{"compound": "CaGaSn", "space_group": "No. 194", "method": "DFT (PBEsol)", "DOS near EF (about ±0.4 eV) [states/eV per atom]": 0.182}
{"compound": "Ru2CuAl2Ga", "space_group": "No. 139", "system": "on the lattice of Fe2CuAl2Ga", "method": "DFT (PBEsol)", "DOS near EF (about ±0.4 eV) [states/eV per atom]": 0.418}
{"compound": "BaAg2", "space_group": "No. 65", "method": "DFT (PBEsol)", "DOS near EF (about ±0.4 eV) [states/eV per atom]": 0.440, "G_Hill [GPa]": 17.03, "Young's modulus (Voigt–Reuss–Hill average) [GPa]": 44.54, "largest normal-mode wavenumber at the simulation cell's Brillouin-zone center [1/cm]": 138.5, "Hill-averaged Poisson ratio": 0.307, "longitudinal sound speed in the polycrystalline material [km s⁻¹]": 2.974}
{"compound": "Y2CoWO6", "space_group": "No. 148", "system": "spins alternating (0001) planes", "method": "DFT (PBEsol)", "DOS near EF (about ±0.4 eV) [states/eV per atom]": 0.402, "spin polarisation in the vicinity of the Fermi level [%]": 40.55, "maximum spin magnetic moment on a single atom [Bohr magnetons]": 1.891, "total energy with respect to the ferromagnetically initialised solution [meV per Co atom]": -19.54}
{"compound": "IrCo2Ni2Si10", "space_group": "No. 160", "system": "at 3 GPa", "method": "HSE06 hybrid DFT", "DOS near EF (about ±0.4 eV) [states/eV per atom]": 0.166}
{"compound": "Ca3Ta2O3Se4", "space_group": "No. 173", "system": "on the lattice of Ca3Ta2O3S4", "method": "r2SCAN meta-GGA", "remark": "doubtful: the average over energy may be far from the value at the Fermi level itself, and can even change the other way", "DOS near EF (about ±0.4 eV) [states/eV per atom]": 0.244}
{"compound": "La9Co2Sn3", "space_group": "No. 164", "method": "r2SCAN meta-GGA", "DOS near EF (about ±0.4 eV) [states/eV per atom]": 0.830}
{"compound": "BaGd2Se3", "space_group": "No. 12", "method": "DFT (PBEsol)", "DOS near EF (about ±0.4 eV) [states/eV per atom]": 1.714, "G_Hill [GPa]": 36.50, "Young's modulus (Voigt–Reuss–Hill average) [GPa]": 91.69, "maximum spin magnetic moment on a single atom [Bohr magnetons]": 6.894, "Hill-averaged Poisson ratio": 0.256, "longitudinal sound speed in the polycrystalline material [km s⁻¹]": 3.961}
{"compound": "W3MoGe2Si6", "space_group": "No. 6", "system": "+1% uniaxial strain along [010]", "method": "rSCAN", "DOS near EF (about ±0.4 eV) [states/eV per atom]": 0.125}
{"compound": "Fe3B (triiron boride)", "space_group": "No. 121", "system": "-3% biaxial strain in the (001) plane", "method": "DFT (PBEsol)", "DOS near EF (about ±0.4 eV) [states/eV per atom]": 1.044, "spin polarisation in the vicinity of the Fermi level [%]": 6.50, "maximum spin magnetic moment on a single atom [Bohr magnetons]": 1.708, "strain energy Es [meV/atom]": 26.11, "half-trace of the in-plane stress tensor (compression negative) [GPa]": -15.53}
{"compound": "CuIr7", "space_group": "No. 225", "method": "r2SCAN-L", "DOS near EF (about ±0.4 eV) [states/eV per atom]": 1.236}
{"compound": "MnFe4Pt3Pd4", "space_group": "No. 47", "system": "+3% shear strain between [100] and [010]", "method": "HSE12s", "remark": "not the ground state", "DOS near EF (about ±0.4 eV) [states/eV per atom]": 0.317, "spin polarisation in the vicinity of the Fermi level [%]": -27.32, "maximum spin magnetic moment on a single atom [Bohr magnetons]": 4.403}
{"compound": "Ir2AlIn", "space_group": "P-3m1", "method": "r2SCAN-L", "DOS near EF (about ±0.4 eV) [states/eV per atom]": 0.404}
{"compound": "HfTiTa2Se2Te6", "space_group": "No. 1", "method": "HSE06+D3(BJ)", "DOS near EF (about ±0.4 eV) [states/eV per atom]": 0.427}
{"compound": "Bi8O8Te3S", "space_group": "No. 123", "method": "SCAN+rVV10", "DOS near EF (about ±0.4 eV) [states/eV per atom]": 0.036}
{"compound": "VZrPt2S8", "space_group": "No. 156", "method": "SCAN", "DOS near EF (about ±0.4 eV) [states/eV per atom]": 0.263, "spin polarisation in the vicinity of the Fermi level [%]": 69.46, "maximum spin magnetic moment on a single atom [Bohr magnetons]": 1.384}